Computed values

Within r2SCAN, the (110) facet of W5As4 (tungsten arsenide) (space group I4/m, tetragonal) (6.8 Å thick layer) is found to have a specific surface energy of 1.21 J/m2.
The (010) facet of CaZn2AlSi (calcium zinc aluminum silicide) (space group Imm2, orthorhombic) (12.3 Å thick layer) was studied in HSE06, where its calculated bandgap energy equals 0.00 eV.